formula & symmetry & theory & remark & bulk over shear modulus & longitudinal sound speed [km/s] & transverse sound speed [km/s] & mean sound speed [km/s] & Debye temperature [K] & minimum lattice thermal conductivity [W/(m K)] \\
\hline
SrCaZn10 & Pmmm & DFT (r2SCAN) & metallic, and in good metals electrons carry most of the heat & 1.65 & 4.49 & 2.60 & 2.89 & 331 & 0.80 \\
Ca3Al2Ge3O12 & Ia-3d & DFT (r2SCAN) & - & 1.65 & 8.01 & 4.64 & 5.15 & 687 & 1.9 \\
Ba8Y3Pt4O18 & Pm-3m & DFT (r2SCAN) & metallic, and in good metals electrons carry most of the heat & 2.30 & 4.96 & 2.60 & 2.91 & 331 & 0.83 \\
monoclinic Pd8Si2Te & C2/m & DFT (r2SCAN) & metallic, and in good metals electrons carry most of the heat & 3.35 & 4.56 & 2.11 & 2.37 & 284 & 0.79 \\
BaFe2AsP & I4mm & DFT (r2SCAN) & - & 1.53 & 4.50 & 2.66 & 2.94 & 321 & 0.73 \\
orthorhombic CsCuZrSe3 & Cmcm & r²SCAN+rVV10 & - & 1.51 & 3.68 & 2.18 & 2.42 & 242 & 0.51 \\
monoclinic RhAsS4 & C2/m & r²SCAN+rVV10 & - & 1.48 & 4.52 & 2.69 & 2.98 & 331 & 0.77 \\
monoclinic BaAuSbTe3 & P2_1/m & r²SCAN+rVV10 & - & 1.86 & 2.94 & 1.64 & 1.83 & 170 & 0.34 \\
cubic ordered W0.5Mo0.5Cr2 & F-43m & DFT (r2SCAN) & metallic, and in good metals electrons carry most of the heat & 4.16 & 5.99 & 2.56 & 2.89 & 367 & 1.1 \\
HfZrAg6 & Pmm2 & DFT (r2SCAN) & metallic, and in good metals electrons carry most of the heat & 3.16 & 4.08 & 1.93 & 2.17 & 246 & 0.64 \\
orthorhombic ZrZn2Ga3 & Cmmm & DFT (r2SCAN) & metallic, and in good metals electrons carry most of the heat & 1.83 & 4.88 & 2.74 & 3.05 & 359 & 0.90 \\
Ti2AuN & R-3m & DFT (r2SCAN) & metallic, and in good metals electrons carry most of the heat & 1.90 & 5.83 & 3.24 & 3.61 & 453 & 1.2 \\